## Cu3Au-type Ir₃Ta
TASK results
remark: not checked against measurements
SF, summed over both spins: 22.3 Å⁻²
average Fermi velocity: 8.47 ×10⁵ m/s
density of states at the Fermi level: 0.259 states/(eV atom)